First-principles data

r2SCAN+U gives LiUBr5 [C2/c] an E_above_hull of 42 meV atom⁻¹ and a density ρ of 4.15 g/cm³.

r²SCAN gives SrCoC [P2_1/c] an imaginary dielectric function ε_2 (interband only) at 0.5 eV of 28, an imaginary dielectric function ε_2 (interband only) at 0.75 eV of 23, an imaginary dielectric function ε_2 (interband only) at 1 eV of 23, an imaginary dielectric function ε_2 (interband only) at 1.25 eV of 27, an imaginary dielectric function ε_2 (interband only) at 1.5 eV of 15 and an imaginary dielectric function ε_2 (interband only) at 2 eV of 14.

r²SCAN gives ScGeNbO6 [P4_2nm] a number of electrons in occupied 3d states per Sc atom of 1.1, a DOS-weighted average of E − E_VBM over occupied Sc 3d states of -3.11 eV, a number of electrons in occupied 4s states per Ge atom of 0.6, a DOS-weighted average of E − E_VBM over occupied Ge 4s states of -7.85 eV, a number of electrons in occupied 4p states per Ge atom of 0.9 and a DOS-weighted average of E − E_VBM over occupied Ge 4p states of -5.03 eV.

r²SCAN predicts that MnTi4S8 [C2/m] has a shortest Ti–S bond length of 2.40 Å and a shortest Mn–S bond length of 2.51 Å.

r²SCAN gives Ti6RhZn [Pm-3] a mean local plus induced spin moment per Ti atom of 0.63 μ_B.

r²SCAN gives ErMn6Sn6 [P6/mmm] a number of electrons in occupied 5p states per Sn atom of 3.0 and a Sn 5p-band center vs. E_F (occupied states) of -3.27 eV.

r²SCAN gives La3Ni2Pt2Ge4 [Immm] a CIELAB lightness of 68, a CIELAB red-green coordinate a* of 5, a b* of -5 and a chroma C* of 7.

r²SCAN predicts that Ti2FeCoIr2Ga2 [P-4m2] has a C11 of 379 GPa, a C12 of 117 GPa, a C13 of 167 GPa, a C33 of 330 GPa, a C44 of 133 GPa and a C66 of 80.7 GPa.

r²SCAN gives La8RuRh2Pt [P2/m] a number of electrons in occupied 5d states per La atom of 2.0, a La 5d-band center vs. E_F (occupied states) of -1.85 eV, a number of electrons in occupied 4f states per La atom of 0.2, a La 4f-band center vs. E_F (occupied states) of -2.14 eV, a number of electrons in occupied 4d states per Ru atom of 7.4 and a Ru 4d-band center vs. E_F (occupied states) of -2.24 eV.

r²SCAN gives CrMn2As4 [C2/m] an average QTAIM charge of Cr of 0.96 e, an average QTAIM charge of Mn of 0.84 e and an average QTAIM charge of As of -0.66 e.

r2SCAN+rVV10 gives Ba3Ge2As4 [C2/c] a shortest Ge–As bond length of 2.42 Å and a shortest Ba–As bond length of 3.27 Å.

r²SCAN predicts that Cs4KCd3F12 [Im-3m] has a mean Bader basin volume V_Bader of Cs of 33.5 Å³, a mean Bader basin volume V_Bader of K of 16.8 Å³, a mean Bader basin volume V_Bader of Cd of 13.7 Å³ and a mean Bader basin volume V_Bader of F of 15.5 Å³.

r²SCAN predicts that the 193Ir Mössbauer spectrum of Sc4IrPd2Ag [R-3m] has an isomer shift (IS) at the Ir site relative to Ir metal of 2.00 mm/s.

r²SCAN predicts that EuCrO4(OH) [P21/c] has a fully spin-polarised energy range at the top of the valence band of 0.11 eV and an energy separation between the spin-up and spin-down conduction band minima of 2.22 eV.

r2SCAN + SOC predicts that Cs2PtH4 [P4_2/mnm] has a spin-orbit-induced spin splitting in the valence band of 0.00 meV, a valence-band linear Rashba/Dresselhaus spin-splitting coefficient of 0.00 eV Å, a spin splitting Δ_CB of 0.00 meV and a linear spin-splitting coefficient of the conduction band of 0.00 eV Å.

r²SCAN predicts that CaPd3Ge2 [C2/m] has a number of electrons in occupied 4d states per Pd atom of 9.3, a Pd 4d-band center vs. E_F (occupied states) of -3.41 eV, a number of electrons in occupied 4s states per Ge atom of 1.5, a Ge 4s-band center vs. E_F (occupied states) of -8.89 eV, a number of electrons in occupied 4p states per Ge atom of 3.0 and a Ge 4p-band center vs. E_F (occupied states) of -3.29 eV.